{"compound": "Sc4BiSe3", "space_group": "P2/c", "method": "r2SCAN+SOC", "remark": "doubtful: it includes the strain energy of another functional's geometry", "energy relative to the I4/mmm ordering [meV atom⁻¹]": -22.95}
{"compound": "Rb3K2AgSb2", "space_group": "R-3m", "method": "r2SCAN+SOC", "hole conductivity effective mass (directional harmonic mean) [mₑ]": 0.956}
{"compound": "CO2", "space_group": "Fm-3m", "method": "HSE06 hybrid DFT", "mean density of states in a window of roughly ±0.4 eV centred on EF [states/eV per atom]": 0.434}
{"compound": "ZnSnAsP", "space_group": "I2₁2₁2₁, orthorhombic", "system": "+1.2% uniaxial deformation along [100]", "method": "HSE06 hybrid DFT", "longest center-to-vertex distance in the P coordination polyhedron [angstrom]": 2.536, "avg. transverse strain εT [%]": -0.369}
{"compound": "GaScN₂", "space_group": "P3̄m1, trigonal", "method": "HSE06 hybrid DFT", "remark": "doubtful", "hole conductivity effective mass (directional harmonic mean) [mₑ]": 0.848}
{"compound": "Bi₂S₂Se", "space_group": "Pnnm, orthorhombic", "method": "PBE0-1/3", "calculated bandgap [eV]": 2.18}
{"compound": "Ag₈Cu", "space_group": "C2/m, monoclinic", "method": "PET-OMat-S (machine-learned potential)", "E_form [eV atom⁻¹]": 0.03}
{"compound": "zirconium triselenide (ZrSe₃)", "space_group": "Cmcm, orthorhombic", "system": "biaxial ε∥ = -1%, (010) plane", "method": "GFN1-xTB (tight binding)", "remark": "doubtful: it relaxed to a cell whose proportions differ from the given one's by over 8%", "mean density of states in a window of roughly ±0.2 eV centred on EF [states/eV per atom]": 0.524, "E_strained − E_unstrained [meV atom⁻¹]": -1.306, "mean in-plane stress σ∥ (positive = tensile) [GPa]": -0.330}
{"compound": "KVN₂", "space_group": "Fd3̄m, cubic", "method": "DFT (PBEsol)", "G_VRH [GPa]": 31.13, "VRH-averaged elastic modulus E [GPa]": 85.32, "c11 [GPa]": 132.7, "c12 [GPa]": 98.09, "c44 [GPa]": 46.12}
{"compound": "Ag₅Pd₅Sn₂", "space_group": "Pmmm, orthorhombic", "system": "Pmmm atomic arrangement with 67% mixed pairs", "method": "DFT (PBEsol)", "mean density of states in a window of roughly ±0.4 eV centred on EF [states/eV per atom]": 0.323}
{"compound": "TaZn₂", "space_group": "Fd3̄m, cubic", "method": "mBEEF", "mean density of states in a window of roughly ±0.2 eV centred on EF [states/eV per atom]": 0.383}
{"compound": "CuScSe₂", "space_group": "P3m1, trigonal", "method": "HSE06 hybrid DFT", "calculated bandgap [eV]": 1.66}
{"compound": "AgNiAl2", "space_group": "Pmma", "method": "r2SCAN meta-GGA", "E_form [eV atom⁻¹]": -0.33}
{"compound": "LaGa₂", "space_group": "P6/mmm, hexagonal", "system": "+2% uniaxial deformation along [11̄00]", "method": "HISS", "lowest zone-center optical phonon frequency (negative if imaginary) [1/cm]": 70.86}
{"compound": "HfCrN", "space_group": "P4/nmm, tetragonal", "system": "uniaxial strain ∥ [001]: +2%, transverse dimensions constant", "method": "HSE06 hybrid DFT", "calculated bandgap [eV]": 0.00}
{"compound": "KHgCl₃", "space_group": "Pm3̄m, cubic", "method": "DFT (PBEsol)", "incompressibility [GPa]": 34}
{"compound": "Mn₂Zr₂CGe₂", "space_group": "I4/mmm, tetragonal", "method": "r2SCAN meta-GGA", "remark": "doubtful", "lowest zone-center optical phonon frequency (negative if imaginary) [1/cm]": 109.9}
{"compound": "YAl₃O₆", "space_group": "R3̄, rhombohedral", "method": "DFT (PBEsol)", "static dielectric constant κ": 12.9}
{"compound": "trigonal Te", "space_group": "P3221", "method": "DFT (PBEsol)", "lowest zone-center optical phonon frequency (negative if imaginary) [1/cm]": 81.00}
{"compound": "C₁₆H₈N₂", "space_group": "P1̄, triclinic", "system": "P = 2 GPa", "method": "r2SCAN+D4", "calculated bandgap [eV]": 1.43}
{"compound": "RuCuAl₄", "space_group": "P4/mmm, tetragonal", "system": "biaxial ε∥ = +2.25%, (001) plane", "method": "r2SCAN meta-GGA", "mean density of states in a window of roughly ±0.2 eV centred on EF [states/eV per atom]": 0.423, "mean in-plane stress σ∥ (positive = tensile) [GPa]": 3.773}
{"compound": "Ag2TlInS4", "space_group": "I-4", "method": "r2SCAN meta-GGA", "cell volume per atom [A^3/atom]": 25.1}
{"compound": "Co₂AlGe", "space_group": "Fm3̄m, cubic", "method": "DFT (PBEsol)", "remark": "without LO-TO splitting", "maximum zone-center phonon frequency (no LO-TO splitting) [1/cm]": 334}
{"compound": "Zn₂SeS", "space_group": "Pmc2₁, orthorhombic", "method": "HLE17", "calculated min. direct gap [eV]": 2.633}